DFT (r2SCAN) predicts that Nb3N4 (C2/m) has an atomic volume of 12 Å³/atom.